Computed values

When gaseous ZnMe(OtBu) (name: (tert-butoxo)(methyl)zinc) is calculated with G0W0@ωB97X-D3(BJ)//ωB97X-D3(BJ) (remark: not checked against measurements), the IE of occupied level 2, numbered from the top with degenerate levels merged is 9.7 eV, the IE of occupied level 3, numbered from the top with degenerate levels merged is 11.0 eV, the IE of occupied level 4, numbered from the top with degenerate levels merged is 12.2 eV, the IE of occupied level 5, numbered from the top with degenerate levels merged is 12.8 eV, the IE of occupied level 6, numbered from the top with degenerate levels merged is 13.0 eV and the IE of occupied level 7, numbered from the top with degenerate levels merged is 13.8 eV.
We ran G0W0@ωB97X-D3(BJ)//ωB97X-D3(BJ) on gaseous Mg(tBu)2 (name: bis(tert-butyl)magnesium) (remark: not checked against measurements) and found that its IE of occupied level 2, numbered from the top with degenerate levels merged is 8.8 eV, its IE of occupied level 3, numbered from the top with degenerate levels merged is 11.4 eV, its IE of occupied level 4, numbered from the top with degenerate levels merged is 12.9 eV, its IE of occupied level 5, numbered from the top with degenerate levels merged is 13.3 eV, its IE of occupied level 6, numbered from the top with degenerate levels merged is 14.7 eV and its IE of occupied level 7, numbered from the top with degenerate levels merged is 15.1 eV.
We ran G0W0@ωB97X-D3(BJ)//ωB97X-D3(BJ) on gaseous AlF3(C2H4) (name: (ethylene)trifluoroaluminium) (remark: not checked against measurements) and found that its IE of occupied level 2, numbered from the top with degenerate levels merged is 14.3 eV, its IE of occupied level 3, numbered from the top with degenerate levels merged is 14.7 eV, its IE of occupied level 4, numbered from the top with degenerate levels merged is 14.8 eV, its IE of occupied level 5, numbered from the top with degenerate levels merged is 15.1 eV, its IE of occupied level 6, numbered from the top with degenerate levels merged is 15.1 eV and its IE of occupied level 7, numbered from the top with degenerate levels merged is 15.5 eV.
When gaseous AlF3(CO) (name: carbonyltrifluoroaluminium) is calculated with G0W0@ωB97X-D3(BJ)//ωB97X-D3(BJ) (remark: not checked against measurements), the IE of occupied level 2, numbered from the top with degenerate levels merged is 15.2 eV, the IE of occupied level 3, numbered from the top with degenerate levels merged is 16.4 eV, the IE of occupied level 4, numbered from the top with degenerate levels merged is 17.0 eV, the IE of occupied level 5, numbered from the top with degenerate levels merged is 18.6 eV, the IE of occupied level 6, numbered from the top with degenerate levels merged is 19.1 eV and the IE of occupied level 7, numbered from the top with degenerate levels merged is 21.9 eV.
We ran G0W0@ωB97X-D3(BJ)//ωB97X-D3(BJ) on gaseous AlH2Cl (name: chlorodihydridoaluminium) (remark: not checked against measurements) and found that its IE of occupied level 2, numbered from the top with degenerate levels merged is 12.4 eV, its IE of occupied level 3, numbered from the top with degenerate levels merged is 12.8 eV, its IE of occupied level 4, numbered from the top with degenerate levels merged is 15.4 eV and its IE of occupied level 5, numbered from the top with degenerate levels merged is 25.0 eV.
We ran G0W0@ωB97X-D3(BJ)//ωB97X-D3(BJ) on gaseous TeH(NMe2) (name: (dimethylamido)hydridotellurium) (remark: not checked against measurements) and found that its IE of occupied level 2, numbered from the top with degenerate levels merged is 9.0 eV, its IE of occupied level 3, numbered from the top with degenerate levels merged is 11.2 eV, its IE of occupied level 4, numbered from the top with degenerate levels merged is 12.9 eV, its IE of occupied level 5, numbered from the top with degenerate levels merged is 13.3 eV, its IE of occupied level 6, numbered from the top with degenerate levels merged is 14.1 eV and its IE of occupied level 7, numbered from the top with degenerate levels merged is 15.3 eV.
We ran G0W0@ωB97X-D3(BJ)//ωB97X-D3(BJ) on gaseous SnMe3(tBu) (name: (tert-butyl)trimethyltin) (remark: not checked against measurements) and found that its IE of occupied level 2, numbered from the top with degenerate levels merged is 10.0 eV, its IE of occupied level 3, numbered from the top with degenerate levels merged is 11.7 eV, its IE of occupied level 4, numbered from the top with degenerate levels merged is 13.0 eV, its IE of occupied level 5, numbered from the top with degenerate levels merged is 13.6 eV, its IE of occupied level 6, numbered from the top with degenerate levels merged is 13.8 eV and its IE of occupied level 7, numbered from the top with degenerate levels merged is 14.1 eV.
We ran G0W0@ωB97X-D3(BJ)//ωB97X-D3(BJ) on gaseous InBr3(CO) (name: tribromo(carbonyl)indium) (remark: not checked against measurements) and found that its IE of occupied level 2, numbered from the top with degenerate levels merged is 10.9 eV, its IE of occupied level 3, numbered from the top with degenerate levels merged is 11.2 eV, its IE of occupied level 4, numbered from the top with degenerate levels merged is 12.1 eV, its IE of occupied level 5, numbered from the top with degenerate levels merged is 14.0 eV, its IE of occupied level 6, numbered from the top with degenerate levels merged is 16.6 eV and its IE of occupied level 7, numbered from the top with degenerate levels merged is 18.3 eV.
We ran G0W0@ωB97X-D3(BJ)//ωB97X-D3(BJ) on gaseous Sn(OH)(Me-amd) (name: (N,N'-dimethylacetamidinato)(hydroxo)tin) (remark: not checked against measurements) and found that its IE of occupied level 2, numbered from the top with degenerate levels merged is 8.5 eV, its IE of occupied level 3, numbered from the top with degenerate levels merged is 10.2 eV, its IE of occupied level 4, numbered from the top with degenerate levels merged is 10.4 eV, its IE of occupied level 5, numbered from the top with degenerate levels merged is 11.4 eV, its IE of occupied level 6, numbered from the top with degenerate levels merged is 12.1 eV and its IE of occupied level 7, numbered from the top with degenerate levels merged is 13.0 eV.
We ran G0W0@ωB97X-D3(BJ)//ωB97X-D3(BJ) on gaseous InCl3(PMe3) (name: trichloro(trimethylphosphine)indium) (remark: not checked against measurements) and found that its IE of occupied level 2, numbered from the top with degenerate levels merged is 10.9 eV, its IE of occupied level 3, numbered from the top with degenerate levels merged is 11.0 eV, its IE of occupied level 4, numbered from the top with degenerate levels merged is 12.0 eV, its IE of occupied level 5, numbered from the top with degenerate levels merged is 13.5 eV, its IE of occupied level 6, numbered from the top with degenerate levels merged is 14.4 eV and its IE of occupied level 7, numbered from the top with degenerate levels merged is 15.1 eV.
We ran G0W0@ωB97X-D3(BJ)//ωB97X-D3(BJ) on gaseous BeMe2 (name: dimethylberyllium) (remark: not checked against measurements) and found that its IE of occupied level 2, numbered from the top with degenerate levels merged is 11.7 eV, its IE of occupied level 3, numbered from the top with degenerate levels merged is 13.8 eV and its IE of occupied level 4, numbered from the top with degenerate levels merged is 21.9 eV.
When gaseous SnClBr3 (name: tribromochlorotin) is calculated with G0W0@ωB97X-D3(BJ)//ωB97X-D3(BJ) (remark: not checked against measurements), the IE of occupied level 2, numbered from the top with degenerate levels merged is 11.7 eV, the IE of occupied level 3, numbered from the top with degenerate levels merged is 12.3 eV, the IE of occupied level 4, numbered from the top with degenerate levels merged is 13.6 eV, the IE of occupied level 5, numbered from the top with degenerate levels merged is 13.8 eV, the IE of occupied level 6, numbered from the top with degenerate levels merged is 17.1 eV and the IE of occupied level 7, numbered from the top with degenerate levels merged is 24.7 eV.